First-principles data

According to DFT (PBEsol), orthorhombic tungsten molybdenum silicide W2MoSi6 [C222, orthorhombic] has an average volume per atom of 13.3 Å3/atom.